We ran r2SCAN meta-GGA on half-Heusler MgNiSb (F-43m) and found that its formation energy is -0.44 eV/atom.